crystal & system & functional & remark & result \\
\hline
reaction [Sn(C6H5O7)(H2O)]⁻(aq) ⇌ [Sn(C6H4O7)(H2O)]²⁻(aq) + H⁺(aq) & ligand, in any protonation state: citrate & PBE0-D3(BJ)/SMD//B3LYP-D4 with no outer waters and a literature proton hydration energy & the same calculation in ωB97M-V/SMD missed its lab check; the method's mean absolute error on like measurements is 4.1 log units & −log K_a at 25 °C 10.1 \\
the aqueous equilibrium [La(HO2)2(H2O)5]⁺ ⇌ [La(HO2)2(OH)(H2O)3] + H2O + H⁺ & ligand, in any protonation state: peroxide & ωB97M-V/C-PCM//B3LYP-D4 with no outer waters and a literature proton hydration energy & the same calculation in ωB97M-V/SMD missed its lab check & −log K_a at 25 °C 13.7 \\
formation of neutral [Cd(C2H3O2)(OH)(H2O)3] plus H2O and H⁺ from the [Cd(C2H3O2)(H2O)5]⁺ cation in water & ligand, in any protonation state: acetate & ωB97M-V/SMD//B3LYP-D4 with 12 explicit outer waters & this method missed its lab check; the method's mean absolute error on like measurements is 1.6 log units & −log K_a at 25 °C 9.3; standard Gibbs free energy change for the reaction at 25 °C 53.3 kJ mol⁻¹ \\
deprotonation of [Mn(C2H8N2)(H2O)4]²⁺ in water to give [Mn(C2H8N2)(OH)(H2O)3]⁺ and H⁺ & ligand, in any protonation state: ethylenediamine & r²SCAN-D4/SMD//B3LYP-D4 with 12 explicit outer waters & the same calculation in ωB97M-V/SMD missed its lab check; the method's mean absolute error on like measurements is 2.6 log units; a structure keeps a stray imaginary mode & −log K_a at 25 °C 5.9 \\
solution-phase equilibrium [Ca(C2HO4)(H2O)6]⁺ ⇄ [Ca(C2O4)(H2O)6] + H⁺ (solvent: water) & ligand, in any protonation state: oxalate & r²SCAN-D4/SMD//B3LYP-D4 with no outer waters and a literature proton hydration energy & the same calculation in ωB97M-V/SMD missed its lab check; the method's mean absolute error on like measurements is 4.0 log units & −log K_a at 25 °C 3.9 \\
solution-phase equilibrium [Pb(CH2N5)(H2O)4]⁺ ⇄ [Pb(CH2N5)(OH)(H2O)3] + H⁺ (solvent: water) & ligand, in any protonation state: 5-aminotetrazolate & DLPNO-CCSD(T)/CBS//B3LYP-D4 plus ωB97M-V/SMD solvation with no outer waters and a literature proton hydration energy & the same calculation in ωB97M-V/SMD missed its lab check; the method's mean absolute error on like measurements is 4.4 log units & −log K_a at 25 °C 8.7 \\
reaction [Au(C3H3O4)(OH)]⁻(aq) ⇌ [Au(C3H2O4)(OH)]²⁻(aq) + H⁺(aq) & ligand, in any protonation state: malonate & ωB97M-V/SMD//B3LYP-D4 with 12 explicit outer waters & this method missed its lab check; the method's mean absolute error on like measurements is 1.6 log units & −log K_a at 25 °C 2.7; standard Gibbs free energy change for the reaction at 25 °C 15.7 kJ mol⁻¹ \\
reaction [TeO(C2H3O2)(OH)4]⁻(aq) ⇌ [TeO2(C2H3O2)(OH)3]²⁻(aq) + H⁺(aq) & ligand, in any protonation state: acetate & PBE0-D3(BJ)/SMD//B3LYP-D4 with 12 explicit outer waters & the same calculation in ωB97M-V/SMD missed its lab check; the method's mean absolute error on like measurements is 2.2 log units & −log K_a at 25 °C 7.3 \\
solution-phase equilibrium [Fe(NO3)(H2O)5]⁺ ⇄ [Fe(NO3)(OH)(H2O)4] + H⁺ (solvent: water) & ligand, in any protonation state: nitrate & ωB97M-V/C-PCM//B3LYP-D4 with no outer waters and a literature proton hydration energy & the same calculation in ωB97M-V/SMD missed its lab check & −log K_a at 25 °C 7.4 \\
the aqueous equilibrium [Ge(H2PO4)2(OH)2(H2O)] ⇌ [Ge(H2PO4)2(OH)3]⁻ + H⁺ & ligand, in any protonation state: phosphate & ωB97M-V/C-PCM//B3LYP-D4 with no outer waters and a literature proton hydration energy & the same calculation in ωB97M-V/SMD missed its lab check & −log K_a at 25 °C -7.2 \\
the aqueous equilibrium [Sb(HO2)(OH)5]⁻ ⇌ [Sb(O2)(OH)5]²⁻ + H⁺ & ligand, in any protonation state: peroxide & PBE0-D3(BJ)/SMD//B3LYP-D4 with no outer waters and a literature proton hydration energy & the same calculation in ωB97M-V/SMD missed its lab check; the method's mean absolute error on like measurements is 4.1 log units & −log K_a at 25 °C 20.1 \\
the aqueous equilibrium [Zn(C2H3N3)2(H2O)4]²⁺ ⇌ [Zn(C2H2N3)(C2H3N3)(H2O)4]⁺ + H⁺ & ligand, in any protonation state: 1,2,4-triazole & ωB97M-V/SMD//B3LYP-D4 with no outer waters and a literature proton hydration energy & this method missed its lab check; the method's mean absolute error on like measurements is 4.1 log units & −log K_a at 25 °C 4.3; standard Gibbs free energy change for the reaction at 25 °C 24.6 kJ mol⁻¹ \\
solution equilibrium [Ba(C2HO4)(H2O)7]^+ + H2O <=> [Ba(C2O4)(H2O)8] + H^+ (water as solvent) & ligand, in any protonation state: oxalate & ωB97M-V/SMD//B3LYP-D4 with 12 explicit outer waters & this method missed its lab check; the method's mean absolute error on like measurements is 1.6 log units & −log K_a at 25 °C 4.1; standard Gibbs free energy change for the reaction at 25 °C 23.3 kJ mol⁻¹ \\
solution-phase equilibrium [Mg(H3SiO4)(H2O)5]⁺ ⇄ [Mg(H3SiO4)(OH)(H2O)4] + H⁺ (solvent: water) & ligand, in any protonation state: silicate & ωB97M-V/C-PCM//B3LYP-D4 with no outer waters and a literature proton hydration energy & the same calculation in ωB97M-V/SMD missed its lab check & −log K_a at 25 °C 11.4 \\
conversion of aqueous [Ba(NH3)(H2O)8]²⁺ to [Ba(NH3)(OH)(H2O)5]⁺ and H⁺ accompanied by loss of 2 H2O molecules & - & PBE0-D3(BJ)/SMD//B3LYP-D4 with 12 explicit outer waters & the same calculation in ωB97M-V/SMD missed its lab check; the method's mean absolute error on like measurements is 2.2 log units & −log K_a at 25 °C 12.6 \\
the aqueous equilibrium [In(C2H3N3)2(H2O)4]³⁺ ⇌ [In(C2H3N3)2(OH)(H2O)3]²⁺ + H⁺ & ligand, in any protonation state: 1,2,4-triazole & r²SCAN-D4/SMD//B3LYP-D4 with no outer waters and a literature proton hydration energy & the same calculation in ωB97M-V/SMD missed its lab check; the method's mean absolute error on like measurements is 4.0 log units & −log K_a at 25 °C 0.1 \\
aqueous reaction [Ce(NO3)(H2O)8]3+ ⇄ [Ce(NO3)(OH)(H2O)6]2+ + H2O + H+ & ligand, in any protonation state: nitrate & r²SCAN-D4/SMD//B3LYP-D4 with 12 explicit outer waters & the same calculation in ωB97M-V/SMD missed its lab check; the method's mean absolute error on like measurements is 2.6 log units & −log K_a at 25 °C -6.3 \\
reaction [Ca(C6H6O7)(H2O)5](aq) ⇌ [Ca(C6H5O7)(H2O)5]⁻(aq) + H⁺(aq) & ligand, in any protonation state: citrate & PBE0-D3(BJ)/SMD//B3LYP-D4 with 12 explicit outer waters & the same calculation in ωB97M-V/SMD missed its lab check; the method's mean absolute error on like measurements is 2.2 log units & −log K_a at 25 °C 4.0 \\
reaction [Pd(C3H2O4)(H2O)2](aq) ⇌ [Pd(C3H2O4)(OH)(H2O)]⁻(aq) + H⁺(aq) & ligand, in any protonation state: malonate & ωB97M-V/SMD//B3LYP-D4 with 12 explicit outer waters & this method missed its lab check; the method's mean absolute error on like measurements is 1.6 log units & −log K_a at 25 °C 5.7; standard Gibbs free energy change for the reaction at 25 °C 32.6 kJ mol⁻¹ \\
deprotonation of [RhCl(H2O)5]²⁺ in water to give [RhCl(OH)(H2O)4]⁺ and H⁺ & - & ωB97M-V/SMD//B3LYP-D4 with 12 explicit outer waters plus a DLPNO-CCSD(T) correction found without them & the same calculation in ωB97M-V/SMD missed its lab check; the method's mean absolute error on like measurements is 1.9 log units & −log K_a at 25 °C 0.6 \\
the aqueous equilibrium [Sb(C6H6O7)(OH)] + H2O ⇌ [Sb(C6H4O7)(H2O)2]⁻ + H⁺ & ligand, in any protonation state: citrate & ωB97M-V/SMD//B3LYP-D4 with no outer waters and a literature proton hydration energy & this method missed its lab check; the method's mean absolute error on like measurements is 4.1 log units & −log K_a at 25 °C 5.5; standard Gibbs free energy change for the reaction at 25 °C 31.2 kJ mol⁻¹ \\
deprotonation of [Au(HSO4)(H2O)3]²⁺ in water to give [Au(HSO4)(OH)(H2O)2]⁺ and H⁺ & ligand, in any protonation state: sulfate & PBE0-D3(BJ)/SMD//B3LYP-D4 with no outer waters and a literature proton hydration energy & the same calculation in ωB97M-V/SMD missed its lab check; the method's mean absolute error on like measurements is 4.1 log units & −log K_a at 25 °C -16.2 \\
aqueous deprotonation reaction [La(C6H4O2)(H2O)7]⁺ → [La(C6H4O2)(OH)(H2O)4] + H⁺ + 2 H2O & ligand, in any protonation state: catecholate & PBE0-D3(BJ)/SMD//B3LYP-D4 with no outer waters and a literature proton hydration energy & the same calculation in ωB97M-V/SMD missed its lab check; the method's mean absolute error on like measurements is 4.1 log units & −log K_a at 25 °C 13.4 \\
reaction [Pd(C2O4)(H2O)2](aq) ⇌ [Pd(C2O4)(OH)(H2O)]⁻(aq) + H⁺(aq) & ligand, in any protonation state: oxalate & ωB97M-V/SMD//B3LYP-D4 with 12 explicit outer waters & this method missed its lab check; the method's mean absolute error on like measurements is 1.6 log units & −log K_a at 25 °C 7.9; standard Gibbs free energy change for the reaction at 25 °C 45.2 kJ mol⁻¹ \\